amorphous InGaZnO4 of low density (4.75 g/cm³), O atom (neighbours Ga at 1.84 Å (which has 4 O), Zn at 1.91 Å (4 O), In at 2.00 Å (5 O)), defect-free, quenched sample 7, 1 eV broadening, energy scale calibrated to ZnO's measured peak; r2SCAN with half a core hole (remark: such values missed their lab check; a learned potential made the glass); leading-edge position of the O K-edge XAS at σ_abs = 0.25 Mb: 531.86 eV; O K-edge absorption centroid position in the 528–548 eV window: 539.03 eV; energy of the 1st of 3 peaks in the oxygen K-edge X-ray absorption spectrum: 535.0 eV; O K-edge absorption peak energy (2nd of 3 peaks): 536.9 eV; position of the 3rd of 3 oxygen K-edge X-ray absorption peaks: 540.6 eV
InGaZnO4 (R3m) with Te on 11.1% of the In sites (1.4×10²¹ cm⁻³), crystal with Ga and Zn in separate layers, periodic array of neutral dopants, at the undoped r2SCAN lattice, site symmetry m, no spin-orbit coupling; TASK on r2SCAN geometries (remark: not checked against measurements; another form is close in energy, and other methods may prefer it); height of the Fermi level above the conduction band bottom: 1.023 eV
RuTi (Pm-3m, No. 221), Ni dopant on a Ti site (Ni_Ti), rich limits set by the pure elements or spontaneous vacancies, ignoring other compounds; DFT (r2SCAN) (remark: not checked against measurements); solution energy of Ni under Ru-rich conditions, relative to bulk Ni: 0.56 eV; solution energy of Ni under Ti-rich conditions, relative to bulk Ni: 2.26 eV
vitreous Hf2Si2O5N2, reaction Si-O + H2 → Si-H + H-O of one molecule with one Si-O bond, at one 1.63 Å bond picked as typical, with the attacked Si bonded to 1 O and 3 N, and the leaving O to 2 Si at an angle of 132° to the bond; transition-state theory on r2SCAN+rVV10 (remark: not checked against measurements; a learned potential made the glass; may be several orders of magnitude too high; the search is unsure in glasses with a metal; the highest of 2 saddles; rough, as the saddle's unstable mode wasn't resolved; the attacked bond doesn't fully break; a higher saddle may lie on the way; the search may have missed a lower form; no tunnelling or back reaction); log10 of the first-order rate constant in s⁻¹ at 25 °C for a molecule adjacent to the bond: -32.9; reaction rate per bond at 25 °C in equilibrium with a gas reservoir at 1 bar (log10 of the value in s⁻¹): -35.9
OH-terminated α-cristobalite SiO2(101) with 4.9 single Si-OH groups per nm², band of the Si-O stretch of OH bonded to Hf and Si (mixed with the torsion of OH bonded to Si; 2 modes per cell) at the reacting site before the step Hf-O-H* + Zr(NMe2)4 → Hf-O-Zr(NMe2)3* + HNMe2 (earlier: HfCl4 binds at O-H and loses Cl as HCl, then H2O replaces the grafted group's Cl with OH, releasing HCl (three times)), 1.6 nm² cell; DFT (PBEsol) (remark: such values missed their lab check in r2SCAN+rVV10); intensity-weighted centroid of the harmonic frequencies: 846 cm⁻¹
SiH3Cl adsorbed on an IrSi(011) slab (axes b < a < c), Si-terminated and precovered with 7.6 Si per nm², 1.57 nm² cell; r2SCAN+rVV10//rev-vdW-DF2 (remark: the same calculation in rev-vdW-DF2 missed its lab check on clean surfaces; an adsorbed state may be short-lived); adsorption energy difference from the bare surface (positive if weaker): 0.05 eV
Pt (Fm-3m, No. 225), P interstitial (P_i), most stable site, P next to 6 Pt; DFT (r2SCAN) (remark: run without spin, though r2SCAN would give the crystal moments); nearest P–Pt separation: 2.20 Å; separation of the phosphorus atom from the closest ideal P-neighboring platinum lattice site: 1.97 Å
NiCl(ads) on (Ni,Si)-terminated NiSi(111) (Si precoverage = 2.6 atoms/nm²), 1.16 nm² cell; rev-vdW-DF2 (remark: this method missed its lab check on clean surfaces); E_form (ref. Ni(s), HCl(g), H2(g)): -1.55 eV; adsorption energy difference from the bare surface (positive if weaker): 0.35 eV
the reaction CH3CH2I* → CH2CH2I* + H* on Ir(111) precovered with 7.8 Cl per nm², 1.03 nm² cell; r2SCAN+rVV10//rev-vdW-DF2 (remark: the same calculation in rev-vdW-DF2 missed its lab check on clean surfaces' barriers; the barrier may be too high, as the path starts above the reactants' lowest state; the layer rearranges into a higher form than its reference, and a lower one may exist; the search may have missed a lower arrangement of the layer); activation energy from the adsorbed reactant: 1.29 eV; Ea of the reverse step, with the products adsorbed apart as the reference: 0.18 eV; saddle-point energy with respect to the gaseous reactant: 0.69 eV; difference in gas-referenced transition-state energy between the covered and clean surfaces (covered − clean): 1.88 eV
reaction Rh(CH2CHCH2)(CO)2* → Rh(CH2CHCH2)(CO)* + CO* on Si-terminated MnP-type RhSi(011) (axes b < a < c) precovered with 7.6 I per nm², 1.58 nm² cell; harmonic transition-state theory on rev-vdW-DF2 (remark: this method missed its lab check on clean surfaces' barriers; may be too fast, as any rise to the separated fragments isn't counted); log10(sr) at 300 °C, with sr the reactive sticking coefficient without blocking by the layer: -8.7
a single Ag adatom at a B step (with a triangular microfacet) of Rh(111); DFT (PBEsol); step attachment energy at the ascending step edge, relative to the terrace (negative if bound to the step): -0.584 eV
sapphire (Al2O3), Ge dopant on an Al site next to a Hf dopant on an Al site (Ge_Al–Hf_Al), charge -1, spin 1/2, about C3 symmetry, nucleus: Hf with 6 O at 2.00 to 2.17 Å, part of the defect, 2.7 Å from the atom with the most spin; hybrid DFT (HSE06) (remark: the isotropic part lacks core polarization); ¹⁷⁷Hf principal hyperfine coupling constant (smallest in magnitude): 67.1 MHz; ¹⁷⁷Hf A-tensor eigenvalue of intermediate magnitude: 67.1 MHz; ¹⁷⁷Hf principal hyperfine coupling constant (largest in magnitude): 82.9 MHz
gaseous InMe2(OAc), name: (acetato)dimethylindium; binary-encounter-Bethe (BEB) theory on G0W0 levels//ωB97X-D3(BJ) (remark: not checked against measurements); total ionization cross section at an incident electron energy of 10 eV: 0.0257 Å²; total ionization cross section at an incident electron energy of 12 eV: 0.595 Å²; total ionization cross section at an incident electron energy of 15 eV: 2.15 Å²; total ionization cross section at an incident electron energy of 20 eV: 6.09 Å²; total ionization cross section at an incident electron energy of 30 eV: 11.9 Å²; total ionization cross section at an incident electron energy of 50 eV: 17.2 Å²
gas-phase ligand-exchange reaction Nb(CH3)3Cl2 + Zn(C2H5)2 → Nb(C2H5)(CH3)2Cl2 + Zn(C2H5)(CH3); transition-state theory with Eckart tunneling on PW6B95-D3(BJ)//ωB97X-D3(BJ) (remark: not checked against measurements; a lower saddle may exist); log10 k at 100 °C (high-pressure limit, k in cm³ molecule⁻¹ s⁻¹): -19.2; log10 k at 200 °C (high-pressure limit, k in cm³ molecule⁻¹ s⁻¹): -18.6; log10 k at 300 °C (high-pressure limit, k in cm³ molecule⁻¹ s⁻¹): -18.2; log10 k at 400 °C (high-pressure limit, k in cm³ molecule⁻¹ s⁻¹): -17.9
Si(100)-(2×1), with one H on each dimer atom, etch step (*Si)2(*SiH)SiH + HCl(g) → (*Si)2SiHCl + *SiH2 (HCl breaking the Si-Si dimer bond; biaxially strained by +2%), 1.23 nm² cell; r2SCAN+rVV10 (remark: this method missed its lab check on barriers); energy barrier from the adsorbed reactants to the transition state: 1.37 eV; overall activation energy (maximum energy increase from any state to any subsequent state): 1.37 eV
β-Si3N4 (P63/m), interstitial Ag, charge 0, spin 1/2, about C3h symmetry, nucleus: N with 3 Si at 1.73 to 1.74 Å, 5.42 Å from the atom with the most spin, mean of 6 alike; hybrid DFT (HSE06); ¹⁴N principal hyperfine coupling constant (smallest in magnitude): 1.53 MHz; principal component of A(¹⁴N) with the second-largest magnitude: 1.55 MHz; largest-magnitude principal component of the nitrogen-14 hyperfine interaction: 1.83 MHz; core spin-polarisation contribution to the ¹⁴N Fermi contact term: -0.03 MHz
cyclo[C(CH3)CH2CH2CH2CH2](ads) → cyclo[C(CH3)CH2CH2CH2CH](ads) + H(ads) on Al-terminated ZrAl3(110) (D0_23 structure); optB88-vdW//rev-vdW-DF2 (remark: the same calculation in rev-vdW-DF2 missed its lab check); activation energy from the adsorbed reactant: 1.14 eV
an N vacancy with added O near the interface of Al2O3 on GaN(0001), 6.2 Å into the GaN from interface 2, the N face, (000-1), of GaN against Al2O3; hybrid DFT (HSE06) (remark: one site in one model); total spin magnetization in charge state +1: 0.00 μB; distance from the O atom to its nearest bonded neighbor, Ga, in the +1 charge state: 2.024 Å; Q(O) from IAO analysis, charge state +1: -0.70 e
solid C7H20BNOSi (SMILES [BH3-][N+]1([Si](C)(C)C)CCOCC1), molecular crystal, space group P21/c, 4 formula units per primitive cell; r2SCAN-D4//rev-vdW-DF2 (remark: the same calculation in rev-vdW-DF2 missed its lab check on differences between like compounds); static-lattice sublimation energy: 96.5 kJ mol⁻¹; enthalpy of sublimation at 298 K: 91.1 kJ mol⁻¹; ΔE_disp (D4 part of the static sublimation energy): 48.2 kJ mol⁻¹
clean InP(110), C atom (bonded to 3 H and Si; one of 3 alike) of intact adsorbed SiMe3(NMe2), coverage 0.68 per nm²; r2SCAN ΔSCF on r2SCAN+rVV10 geometries (remark: not checked against measurements); C 1s binding energy shift vs. C bound to 3 H and Si in gas-phase DMATMS: -0.19 eV; initial-state C 1s CLS (ref.: C bonded to 3 H and Si in gas-phase DMATMS): 1.10 eV; final-state term of ΔEB(C 1s) relative to C bonded to 3 H and Si in gaseous (CH3)3SiN(CH3)2: -1.29 eV
polar orthorhombic (Pca21) HfO2 with Be on 3.12% of the cation sites and compensating vacancies on 1.56% of the O sites, clamped to the polar phase's (111) plane at +2% biaxial strain, in its own lowest orientation, one quasi-random Hf31BeO63 cell; r2SCAN+rVV10; mean atomic charge of Be from Bader analysis: 1.76 e; mean atomic charge of Hf from Bader analysis: 2.73 e; mean atomic charge of O from Bader analysis: -1.37 e
W2C (P-31m, No. 162), Zr diffusion by exchange with a vacancy, on W's site, paired with a vacancy of W; DFT (r2SCAN) (remark: not checked against measurements; activation energies built on it missed their lab check); Em in the (001) plane: 3.12 eV; upper bound on the migration barrier for three-dimensional diffusion: 3.17 eV; highest transition-state energy among the impurity hops, referenced to the ground-state impurity–vacancy complex: 2.66 eV
lone Ir adatom at a square-microfaceted A step on Re(0001); transition-state theory on PBEsol with r2SCAN+rVV10's prefactor (remark: the same calculation in r2SCAN+rVV10 missed its lab check on barriers); per-path rate constant for interlayer hopping down the step at 25 °C: 4.6e-06 s⁻¹; per-path rate constant for interlayer hopping down the step at 100 °C: 0.017 s⁻¹; per-path rate constant for interlayer hopping down the step at 250 °C: 200 s⁻¹; per-path rate constant for interlayer hopping down the step at 400 °C: 37000 s⁻¹
hydroxylated monoclinic HfO2(001), with 7.6 bridging OH per nm², O atom (in Cl2HHfO; bonded to H and Hf, and to Hf of the surface) of the adsorbed product of the step O-HfCl3* + H2O → O-HfCl2(OH)* + HCl (earlier: HfCl4 binds at O-H and loses Cl as HCl), coverage 0.95 per nm²; PBEsol ΔSCF on r2SCAN+rVV10 geometries (remark: not checked against measurements; the product may have lower forms); ΔEB(O 1s) relative to O bound to 2 H in H2O(g): -2.70 eV